At the RPBE on rescaled r²SCAN geometries level, an unsupported Ø 0.63 nm nanowire with [110] axial orientation, made of iridium in Fm-3m (6 atoms in one repeat length) (remark: the relaxation wasn't fully converged; functionals differ widely on its moments) shows a largest atomic magnetic moment of 0.47 μB, a lowest atomic magnetic moment (negative if opposed to the largest) of 0.17 μB and a net sum of the atomic magnetic moments (per 6-atom cell) of 1.92 μB.
According to RPBE on rescaled r²SCAN geometries, a free-standing 0.47 nm diameter [2-1-10] nanowire of Pd2Si in P-62m (8 atoms per repeat, as Pd5Si3) (remark: partly reconstructed from the ideal cut; functionals differ widely on its moments) has a largest atomic magnetic moment of 0.11 μB, a lowest atomic magnetic moment (negative if opposed to the largest) of 0.03 μB and a net sum of the atomic magnetic moments (per 8-atom cell) of 0.62 μB.
At the PBEsol on rescaled r²SCAN geometries level, a suspended (110)-oriented film, 2.29 nm in thickness, of metallic rhodium in Fm-3m (17-layer slab) (remark: functionals differ widely on its moments) shows a largest atomic magnetic moment of 0.00 μB.
At the RPBE on rescaled r²SCAN geometries level, a suspended (10-10)-oriented film, 1.26 nm in thickness, of tungsten monocarbide in P-6m2 (asymmetric slab of 10 atomic layers, C-terminated top surface) (remark: functionals differ widely on its moments) shows a largest atomic magnetic moment of 0.05 μB, a lowest atomic magnetic moment (negative if opposed to the largest) of 0.00 μB and a net sum of the atomic magnetic moments (per 10-atom cell) of 0.06 μB.
According to PBEsol on rescaled r²SCAN geometries, an unsupported Ø 0.57 nm nanowire with [111] axial orientation, made of ruthenium monoaluminide in Pm-3m (10-atom Al5Ru5 repeat unit) has a largest atomic magnetic moment of 0.64 μB, a lowest atomic magnetic moment (negative if opposed to the largest) of -0.01 μB and a net sum of the atomic magnetic moments (per 10-atom cell) of 1.47 μB.
At the r²SCAN level, an unsupported Ø 0.46 nm nanowire with [100] axial orientation, made of scandium trialuminide in Pm-3m (4-atom Al3Sc repeat unit) (remark: magnetic here, unlike the bulk, perhaps spuriously) shows a largest atomic magnetic moment of 0.30 μB, a lowest atomic magnetic moment (negative if opposed to the largest) of -0.03 μB and a net sum of the atomic magnetic moments (per 4-atom cell) of 0.40 μB.
At the PBEsol on rescaled r²SCAN geometries level, an unsupported Ø 1.25 nm nanowire with [100] axial orientation, made of niobium monoarsenide in I41md (24-atom Nb12As12 repeat unit) (remark: partly reconstructed from the ideal cut; functionals differ widely on its moments; its moments gain little, and may vanish with more k-points) shows a largest atomic magnetic moment of 0.00 μB.
At the r²SCAN level, brittle cleavage on a (111) plane containing an interstitial lithium layer in elemental silicon in Fd-3m (Γ_Li = 1.95 nm⁻² (1 per 4 primitive 2D cells), cell charge q = 0, cleaved between atomic planes spaced by 2.36 Å) shows a largest atomic magnetic moment (at a rigid opening of 1.4 Å) of 0.06 μB, a largest atomic magnetic moment (at a rigid opening of 2.2 Å) of 0.24 μB and a largest atomic magnetic moment (rigidly separated, far apart) of 0.26 μB.
According to r²SCAN, an unsupported Ø 0.46 nm nanowire with [2-1-10] axial orientation, made of vanadium disilicide in P6222 (6-atom V2Si4 repeat unit) (remark: magnetic here, unlike the bulk, perhaps spuriously; its moments gain little, and may vanish with more k-points) has a largest atomic magnetic moment of 1.81 μB, a lowest atomic magnetic moment (negative if opposed to the largest) of -1.81 μB and a net sum of the atomic magnetic moments (per 6-atom cell) of 0.00 μB.
At the RPBE on rescaled r²SCAN geometries level, an unsupported Ø 0.47 nm nanowire with [100] axial orientation, made of titanium disilicide in Fddd (axes chosen so that a < b < c, 6-atom Ti2Si4 repeat unit) (remark: partly reconstructed from the ideal cut; another spin state competes) shows a largest atomic magnetic moment of 1.13 μB, a lowest atomic magnetic moment (negative if opposed to the largest) of -0.03 μB and a net sum of the atomic magnetic moments (per 6-atom cell) of 1.59 μB.
At the PBEsol on rescaled r²SCAN geometries level, a free-standing 0.78 nm diameter [110] nanowire of NbP in I41md (14 atoms per repeat, as Nb7P7) shows a largest atomic magnetic moment of 0.38 μB, a lowest atomic magnetic moment (negative if opposed to the largest) of -0.01 μB and a net sum of the atomic magnetic moments (per 14-atom cell) of 1.02 μB.
At the RPBE on rescaled r²SCAN geometries level, a suspended (11-20)-oriented film, 1.13 nm in thickness, of molybdenum monophosphide in P-6m2 (7-layer slab) (remark: functionals differ widely on its moments) shows a largest atomic magnetic moment of 0.00 μB.
According to r²SCAN, a free-standing 0.86 nm diameter [10-10] nanowire of Ru in P63/mmc (20 atoms per repeat) (remark: magnetic here, unlike the bulk, perhaps spuriously; functionals differ widely on its moments; a lower magnetic state may have been missed) has a largest atomic magnetic moment of 1.08 μB, a lowest atomic magnetic moment (negative if opposed to the largest) of -0.01 μB and a net sum of the atomic magnetic moments (per 20-atom cell) of 7.38 μB.
According to GGA-PBEsol, decohesion at a (0001) layer of nickel atoms substituting for cobalt in cobalt metal in P63/mmc (Γ_Ni = 4.78 nm⁻² (1 per 4 primitive 2D cells), cell charge q = 0, cleaved between atomic planes spaced by 1.98 Å) has a largest atomic magnetic moment (at a rigid opening of 2.2 Å) of 1.76 μB and a largest atomic magnetic moment (rigidly separated, far apart) of 1.75 μB.
According to PBEsol on rescaled r²SCAN geometries, an unsupported Ø 0.55 nm nanowire with [110] axial orientation, made of dimolybdenum nitride in I41/amd (12-atom Mo8N4 repeat unit) (remark: partly reconstructed from the ideal cut; functionals differ widely on its moments; its moments gain little, and may vanish with more k-points) has a largest atomic magnetic moment of 0.00 μB.
At the PBEsol on rescaled r²SCAN geometries level, an unsupported Ø 0.87 nm nanowire with [0001] axial orientation, made of tantalum mononitride in P-6m2 (16-atom Ta8N8 repeat unit) shows a largest atomic magnetic moment of 0.24 μB, a lowest atomic magnetic moment (negative if opposed to the largest) of 0.00 μB and a net sum of the atomic magnetic moments (per 16-atom cell) of 0.34 μB.
At the RPBE on rescaled r²SCAN geometries level, a suspended (112)-oriented film, 0.67 nm in thickness, of tantalum monoarsenide in I41md (asymmetric slab of 6 atomic layers, Ta-terminated top surface) (remark: functionals differ widely on its moments) shows a largest atomic magnetic moment of 0.30 μB, a lowest atomic magnetic moment (negative if opposed to the largest) of -0.24 μB and a net sum of the atomic magnetic moments (per 12-atom cell) of 0.14 μB.
According to RPBE on rescaled r²SCAN geometries, a suspended (100)-oriented film, 0.16 nm in thickness, of molybdenum in Im-3m (1 monolayer) (remark: the relaxation wasn't fully converged) has a largest atomic magnetic moment of 2.93 μB and a net sum of the atomic magnetic moments (per 1-atom cell) of 2.93 μB.
According to RPBE on rescaled PBEsol geometries, a suspended (100)-oriented film, 0.71 nm in thickness, of cobalt monoaluminide in Pm-3m (atomic layers: 5, termination: Al on both faces) has a largest atomic magnetic moment of 0.60 μB, a lowest atomic magnetic moment (negative if opposed to the largest) of -0.01 μB and a net sum of the atomic magnetic moments (per 5-atom cell) of 1.21 μB.
According to RPBE on rescaled r²SCAN geometries, an unsupported Ø 0.6 nm nanowire with [110] axial orientation, made of titanium monoaluminide in P4/mmm (indices of the four-atom cell, 5 atoms per repeat, as Al3Ti2) has a largest atomic magnetic moment of 0.96 μB, a lowest atomic magnetic moment (negative if opposed to the largest) of -0.02 μB and a net sum of the atomic magnetic moments (per 5-atom cell) of 1.69 μB.
At the PBEsol on rescaled r²SCAN geometries level, a free-standing 0.56 nm diameter [100] nanowire of NiAl in Pm-3m (6 atoms per repeat, as Al3Ni3) (remark: functionals differ widely on its moments; its moments gain little, and may vanish with more k-points) shows a largest atomic magnetic moment of 0.00 μB.
At the PBEsol on rescaled r²SCAN geometries level, an unsupported Ø 0.45 nm nanowire with [010] axial orientation, made of Ru2Si in Pnma (5-atom Ru3Si2 repeat unit) shows a largest atomic magnetic moment of 0.92 μB, a lowest atomic magnetic moment (negative if opposed to the largest) of 0.00 μB and a net sum of the atomic magnetic moments (per 5-atom cell) of 1.26 μB.
According to PBEsol on rescaled r²SCAN geometries, a free-standing 0.4 nm thick (111) film of ZrN in Fm-3m (3 atomic layers, both faces Zr-terminated) has a largest atomic magnetic moment of 0.19 μB, a lowest atomic magnetic moment (negative if opposed to the largest) of -0.01 μB and a net sum of the atomic magnetic moments (per 3-atom cell) of 0.37 μB.
According to GGA-PBEsol, decohesion at a (110) layer of copper atoms substituting for iron in elemental iron in Im-3m (Γ_Cu = 4.55 nm⁻² (1 per 4 primitive 2D cells), cell charge q = 0, cleaved between atomic planes spaced by 1.97 Å) has a largest atomic magnetic moment (at a rigid opening of 2.2 Å) of 2.67 μB and a largest atomic magnetic moment (rigidly separated, far apart) of 2.66 μB.